Compound & Space group & Functional & Result \\
\hline
ullmannite-type PdSbTe & - & DFT-r2SCAN & ε$_2$^inter(0.5 eV) 68; ε$_2$^inter(0.75 eV) 33; ε$_2$^inter(1 eV) 25; ε$_2$^inter(1.25 eV) 26; ε$_2$^inter(1.5 eV) 24; ε$_2$^inter(2 eV) 21 \\
C$_{24}$H$_{40}$FeN$_2$O$_4$ & P-1, #2 & DFT-HSE06 & computed band gap 4.74 eV \\
ZrPtGa & P-62c, #190 & DFT-r2SCAN & computed band gap 0.00 eV \\
FrMnF$_3$ & R-3m, #166 & r2SCAN+U shifted to the HSE06 gap & refractive index perpendicular to the c axis at 589 nm 1.58; refractive index at 589 nm for light polarized along c 1.59 \\
W$_2$MoCoB$_3$ & Cmcm, #63 & DFT-r2SCAN & computed band-gap energy (incl. SOC) 0.00 eV \\
Y5RhPd2 & Pbam & DFT-r2SCAN & Y 4d PDOS at E$_F$ (states/eV/Y atom) 0.88; Rh 4d PDOS at E$_F$ (states/eV/Rh atom) 0.099; Pd 4d PDOS at E$_F$ (states/eV/Pd atom) 0.11 \\
YNi$_2$Zn$_{10}$ & Fmmm, #69 & DFT-r2SCAN & nearest-neighbour bond length d(Ni–Zn) 2.46 Å; nearest-neighbour spacing d(Zn–Zn) 2.48 Å; nearest-neighbour bond length d(Y–Zn) 3.03 Å \\
Ni$_2$CoSe$_4$ & Cm, #8 & DFT-r2SCAN & magnetization 0.018 T; spin polarization of the density of states at the Fermi level -31 % \\